First-principles data

According to r2SCAN+rVV10, polar o-HfO$_2$ co-doped on the cation sublattice with Y (6.25%) and P (6.25%) (zero external stress, random alloy modelled by one Hf$_{28}$Y$_2$P$_2$O$_{64}$ SQS) has an effective coordination number of Y of 6.3, a mean bond length of Y of 2.255 Å, an effective coordination number of Hf of 6.3, a mean bond length of Hf of 2.116 Å, an effective coordination number of P of 4.0 and a mean bond length of P of 1.558 Å.